First-principles data

formula	case	functional	WBI of the Ge–O bond to the leaving group	intrinsic atomic orbital partial charge on the central germanium atom [e]	IAO-derived partial atomic charge on the O being displaced [e]	forming-bond Ge–F Wiberg index
the first transition state in the aqueous cleavage of the Ge-O bond of Ge(GeH3)(OH)2-OGeH3 (a cluster model of germanium's native oxide) by HF2⁻	3 further explicit waters, etchant at 1 mol/L, associative path; at this point: Ge-F forms	ωB97M-V/SMD//B3LYP-D4	0.66	1.33	-0.88	0.12